{"formula": "GaAlSe3", "sg": "Cc", "xc": "r2SCAN+rVV10", "mass density [g cm⁻³]": 4.47, "decomposition energy (negative if stable) [meV per atom]": 5, "cohesive energy [eV per atom]": 3.81}
{"formula": "rhombohedral NaBr₃ (sodium tribromide)", "sg": "R-3m, rhombohedral", "xc": "r²SCAN", "mass density [g cm⁻³]": 3.09, "decomposition energy (negative if stable) [meV per atom]": 30, "cohesive energy [eV per atom]": 2.14}
{"formula": "monoclinic LaB₂C₄", "sg": "Pm, monoclinic", "xc": "r²SCAN", "mass density [g cm⁻³]": 4.33, "decomposition energy (negative if stable) [meV per atom]": 65, "cohesive energy [eV per atom]": 6.98, "Fermi-level density of states [per eV per atom]": 0.12}
{"formula": "monoclinic Mg(SCN)₂ (magnesium thiocyanate)", "sg": "P2₁/c, monoclinic", "xc": "r²SCAN", "mass density [g cm⁻³]": 1.76, "decomposition energy (negative if stable) [meV per atom]": 198, "cohesive energy [eV per atom]": 4.92}